DFT results

| Crystal | Method | Remark | Result |
|---|---|---|---|
| Ag (100) on MoN (10-10) | r²SCAN+rVV10 | - | work of separation 2.05 J/m²; shortest distance across 2.16 Å; contact potential -0.114 eV |
| TaN (10-10) [P-6m2] on LaMg<sub>3</sub> (110) | r²SCAN+rVV10 | - | work of separation 2.49 J/m²; shortest distance across 2.07 Å; contact potential 1.75 eV |
| ZrNi<sub>3</sub> (10-10) on hexagonal Si<sub>3</sub>N<sub>4</sub> (10-10) | r²SCAN+rVV10 | this method failed a lab check: work of separation | work of separation 3.07 J/m² |
| LaS (100) on CuAl<sub>2</sub> (110), coincidence cell 2 | r²SCAN+rVV10 | - | work of separation 1.64 J/m²; shortest distance across 2.47 Å; contact potential -2.44 eV |
| hexagonal BN (0001) on PbTe (100) | r²SCAN+rVV10 | - | work of separation 0.331 J/m²; shortest distance across 3.64 Å; interface dipole -0.283 eV |
| Dy<sub>2</sub>O<sub>3</sub> (110) on Rb<sub>2</sub>S<sub>3</sub> (100) | r²SCAN+rVV10 | - | work of separation 0.522 J/m²; shortest distance across 2.66 Å; interface dipole -0.751 eV |
| PbSe (100) on Ge (100) | r²SCAN+rVV10 | - | work of separation 0.742 J/m²; shortest distance across 2.45 Å; interface dipole -0.265 eV |
| K<sub>2</sub>SO<sub>4</sub> (001) on Si (110) | r²SCAN+rVV10 | - | work of separation 0.430 J/m²; shortest distance across 1.81 Å; interface dipole -3.29 eV |
| Cu (111) on NbP (103) | r²SCAN+rVV10 | - | work of separation 2.93 J/m²; shortest distance across 2.22 Å; contact potential -0.0743 eV |
| C2/m TiO(001) on Fm-3m Ar(110) | r²SCAN+rVV10 | this method failed a lab check: work of separation | work of separation 0.186 J/m² |
| P21/c As2Se3(010) on Ama2 Sr2SnS4(100) | r²SCAN+rVV10 | - | work of separation 0.402 J/m²; shortest distance across 3.07 Å; interface dipole 0.325 eV |
| P63/mmc TaS2(0001) on C2/m NbSb2(001), fit 4 | r²SCAN+rVV10 | - | work of separation 1.83 J/m²; shortest distance across 2.41 Å; contact potential 2.33 eV |